## substrate-free HfO2 film 3 cation layers thick, cut parallel to the (011) plane of the antipolar Pbca crystal, bare slab, Miller indices for a 10.0 × 5.2 × 5.0 Å cell
one-shot HSE06 on r2SCAN+rVV10 orbitals and geometries results
remark: not checked against measurements; the film left that phase as it relaxed, and what it became depends on the search
slab energy in excess of the bulk crystal divided by the total area of both surfaces: 1.249 J/m2
total energy relative to the bulk m-phase (P21/c): 997.3 meV per cation

## freestanding (101)-oriented ZrO2 thin film 8 cation layers thick, cut from the ferroelectric orthorhombic Pca2_1 phase, top and bottom surfaces each with 3 adsorbed H2O per 37 Å² cell, polar direction c
PBEsol on r2SCAN+rVV10 geometries results
remark: not checked against measurements; includes the effect of the field from its faces' net charge; it may have no barrier to the lower form; only metastable
surface excess energy per unit area relative to the parent crystal and gaseous H2O at 0 K, averaged over both sides: -0.012 J/m2
energy with respect to the bulk monoclinic (P21/c) phase and isolated H2O at 0 K: 48.9 meV per cation

## freestanding Hf0.5Zr0.5O2 membrane with (111) faces and 2 cation layers, derived from the centrosymmetric Pbcn polymorph, indexed with a = 4.9 Å, b = 5.7 Å, c = 5.2 Å, alternating Hf/Zr layers, no adsorbates
r2SCAN on r2SCAN+rVV10 geometries results
remark: not checked against measurements; the film left that phase as it relaxed, and what it became depends on the search
slab energy in excess of the bulk crystal divided by the total area of both surfaces: 1.290 J/m2
total energy relative to the bulk m-phase (P21/c): 1081.0 meV per cation
abs. face-to-face vacuum-level offset: 0.02 eV